DFT results

| crystal | symmetry | case | method | result |
|---|---|---|---|---|
| monoclinic GdCuAl4Ge2 | C2/m, No. 12 | - | hybrid DFT (HSE06) | density of states within about 0.4 eV of the Fermi level 0.148 states/eV per atom; spin polarisation near the Fermi level 10.74 %; largest spin moment on one atom 7.100 μB |
| ZrPtSe2Te2 | P3m1 | As substituting for Se (next to 3 Zr), 1 in 8 | rVV10 | density of states within about 0.4 eV of the Fermi level 0.246 states/eV per atom |
| CaLaAuGe | F-43m | - | r2SCAN+SOC | density of states within about 0.4 eV of the Fermi level 0.282 states/eV per atom |
| Fe5Al | C2/m | Pt substituting for Fe (next to 8 Fe), 1 in 20 | DFT-PBEsol | density of states within about 0.4 eV of the Fermi level 0.991 states/eV per atom; spin polarisation near the Fermi level -23.29 %; net spin moment of the cell 39.62 μB; largest spin moment on one atom 2.292 μB |
| tetragonal Pd7InSb2 | I4/mmm, No. 139 | neutral vacant Pd site (8-fold site), cell size N_atoms = 30 | MVS | density of states within about 0.4 eV of the Fermi level 0.363 states/eV per atom |
| MnHgTe2 | R-3m | Al substituting for Hg, 1 in 7 | DFT-PBEsol | density of states within about 0.4 eV of the Fermi level 0.586 states/eV per atom; spin polarisation near the Fermi level -5.13 %; net spin moment of the cell 22.31 μB; largest spin moment on one atom 3.316 μB |
| bcc gold | - | substitutional Sn atom, 1/54 substitution | HISS | density of states within about 0.4 eV of the Fermi level 0.255 states/eV per atom |
| trigonal ordered Ta0.2Nb1.8C | P3m1, No. 156 | substitutional Si on the C site (site 5 of 5), with 20% silicon | hybrid DFT (HSE06) | density of states within about 0.4 eV of the Fermi level 0.357 states/eV per atom |